First-principles data

When the (110) surface of ScV2 in I4/mmm (6.7 Å film) is calculated with DFT-HSE06, the calculated band-gap energy is 0.00 eV.
We ran DFT-PBEsol on a neutral Au vacancy in MgAuSb in I-4m2 (under -2% of biaxial strain in the (001) plane, 24-atom cell) and found that its mean outward NN displacement Δr around the defect is -0.130 Å and its maximum host-atom displacement is 0.139 Å.